Within HSE06, Mg on Si's site in 3C-SiC (space group F-43m) (3C polytype, charge 0, spin 1, about C3v symmetry) is found to have a net spin on all the C atoms of 1.85 electrons, a net spin on all the Mg atoms of 0.10 electrons and a net spin on all the Si atoms of 0.05 electrons.

the gas-phase protolysis Ru(Me-amd)2(CO)2 + H2O2 → Ru(Me-amd)(OOH)(CO)2 + HMe-amd (HMe-amd: N,N'-dimethylacetamidine, Me-amd: N,N'-dimethylacetamidinate) was studied in r2SCAN-D4//ωB97X-D3(BJ) (remark: the same calculation in ωB97M-V missed its lab check on activation energies; the saddle lies below the separated products), where its activation enthalpy at 298 K (from separated reactants, singlet path) equals 9.6 kJ/mol.

In at the Σ19 (116)[1-10] symmetric tilt grain boundary in bcc Mo (Mo substitutional site, 3.1 Å off the boundary plane, 1 solute/0.61 nm²) was studied in r2SCAN (remark: this method missed its lab check), where its segregation energy from a substitutional site in bulk Mo (negative if bound) equals -0.84 eV.

Within r2SCAN+rVV10, a surface Ti atom (bonded to 5 N, and to C of the adsorbate; 0.1 Å below the adsorbate-free surface's top heavy atom; one of 2 alike) beside intact adsorbed BMe3 on bare TiN (100) substrate (surface coverage 0.86 nm⁻²) is found to have a shortest bond length Ti-N of 2.03 Å, a longest bond length Ti-N of 2.17 Å and a bond length Ti-C (to the adsorbate) of 2.64 Å.